Calculated properties

DFT-PBEsol predicts that the band of the O-H stretch of hydrogen-bonded OH bonded to two Hf (the higher in wavenumber of 2 such; one mode per cell) at the reacting site before the step O-H* + O-HfCl3* → (O)2HfCl2* + HCl (earlier: HfCl4 binds at O-H and loses Cl as HCl; one surface proton had also moved) on hydroxylated monoclinic HfO2(001), with 7.6 bridging OH per nm² (1.1 nm² cell) (remark: not checked against measurements) has a surface-normal component of the infrared intensity per cell of 3.2 km/mol.
HSE06 on r²SCAN geometries predicts that an O atom (bonded to 3 Ga; 3.33 Å from the defect) at interstitial H (charge +1; as a hydroxyl; nearest metals Ga at 2.3 Å, Ga at 2.7 Å, In at 2.7 Å, Ga at 2.8 Å and Ga at 2.9 Å) in amorphous ternary oxide containing indium and gallium in a mole ratio of 1 to 2 (remark: such values missed their lab check; a learned potential made the glass; includes a lasting rearrangement of the glass) has a ¹⁷O quadrupole coupling constant (C_Q) of 6.72 MHz.
DD-r²SCAN gives Pt on Si's site next to S on Si's site in diamond cubic Si (space group Fd-3m) (net spin 1 μB at charge +1 and 2 μB at charge 0) (remark: the spin is unsure) a mass-weighted displacement ΔQ between charge states +1 and 0 of 1.46 amu^½ Å and a maximum atomic displacement between charge states +1 and 0 of 0.09 angstrom.
HSE06 on r²SCAN geometries predicts that an O atom (bonded to 1 Ga and 3 Zn; 3.40 Å from the defect) at an O vacancy holding one H (charge -1; as H on metal; the missing O was bonded to 3 In and 1 Zn; nearest metals In at 2.1 Å, In at 2.1 Å, In at 2.4 Å, Zn at 2.4 Å and Zn at 3.0 Å) in amorphous InGaZnO4 (remark: such values missed their lab check; a learned potential made the glass; it may ionize in a larger cell; metals trap two of the electrons, and in HSE06 such forms are almost never as stable as charge +1) has a ¹⁷O quadrupole coupling constant (C_Q) of -2.15 MHz.
r²SCAN+rVV10 predicts that a gain peak (mostly the O-H stretch of weakly hydrogen-bonded OH bonded to Si; the higher in wavenumber of 2 such) in the infrared difference spectrum (after less before, reacting groups only, field normal to the surface, 20 cm-1 line width) of the step O-H* + HfCp2Me2 → O-Hf(C5H5)2Me* + CH4 on (101) surface of α-cristobalite SiO2 with 4.9 Q³ silanols/nm² (1.6 nm² cell) (remark: not checked against measurements; the product may have lower forms) has an IR intensity gained per cell (single-line equivalent at equal height) of 53 km/mol.
rev-vdW-DF2 gives an ordered monolayer of the amine C12H27N (R-NH2 → RNH2*, R = dodecyl) on clean Re(0001) (3.81 molecules per nm², 1 per cell) (remark: this kind of calculation missed its lab check; such changes were mostly too negative) a work function difference (coated minus uncoated) of -2.70 eV.
r²SCAN+rVV10 predicts that a top Y atom (originally bonded to 3 O and 3 F) carrying 3 HCOO (the surface has 3 F fewer) on fluorinated bixbyite Y2O3(111), with 3.1 F per nm² (1.94 nm² cell) (remark: a state may be metastable) has a QTAIM charge of the Y atom of 2.21 e, a total ligand charge from Bader analysis of -2.49 e, a Δz of the Y atom (positive outward) of -0.10 angstrom, a d_min(Y–surface) of 2.16 angstrom and a number of remaining Y–surface bonds of 3.
r²SCAN on r²SCAN+rVV10 geometries gives the reaction W-O + HCl → W-Cl + H-O of one molecule with one W-O bond in a-WO3 (at the bond with the lowest transition state found) (remark: barely checked against measurements; a learned potential made the glass; its cells are open ones, with large voids; probably about 0.2 eV too low, to judge by coupled cluster on molecules; the search is unsure in glasses with a metal; the molecule may have easier ways to react; the attacked bond doesn't fully break) an Ea (from the molecule's lowest state next to the bond) of 0.24 eV.
DD-PBE0 on HSE06 geometries gives the F-N pair (FO–NO) in hexagonal La2O3 (charge -1, spin 1/2, on the O site with 6 La at a mean 2.73 Å and the O site with 4 La at a mean 2.39 Å, about Cs symmetry, nucleus: La with 1 N at 2.33 Å, 5 O at 2.35 to 2.89 Å and 1 F at 2.82 Å, 3.73 Å from the atom with the most spin, mean of 2 alike) (remark: this charge is never the stable one; the defect's images may have set the spin's place) an atomic spin population (Voronoi partitioning) of 0.043 electrons.
r²SCAN+rVV10//rev-vdW-DF2 gives the reaction Hf(NH2)Cp2* + H* → Hf(NH2)(Cp)* + CpH* on Hf/N-terminated HfN(100) (remark: the same calculation in rev-vdW-DF2 missed its lab check; the saddle is only one stage's, and another may be higher; a lower path, on which other bonds change too, may exist; the barrier may be far too high, as the path may not begin at the reactant's lowest pose; DFT didn't follow the whole path) an activation barrier with respect to the separately adsorbed reactants of 2.29 eV.
r²SCAN+rVV10 predicts that the band of the In-Cl stretch of Cl bonded to In (one mode per cell) at the reacting site after the step MoO2Cl2 → MoO2Cl* + Cl* on bare InAs(110) (1.6 nm² cell) (remark: not checked against measurements; the product may have lower forms) has a surface-normal component of the infrared intensity per cell of 6.1 km/mol.
r²SCAN on HSE06 geometries predicts that the Mn-Zn pair (MnGa–ZnGa) in GaN (charge 0, spin 3/2, about Cs symmetry) has a N↑ − N↓ summed over all Ga atoms of 0.12 electrons, a N↑ − N↓ summed over all Mn atoms of 2.91 electrons, a N↑ − N↓ summed over all N atoms of -0.03 electrons and a N↑ − N↓ summed over all Zn atoms of 0.00 electrons.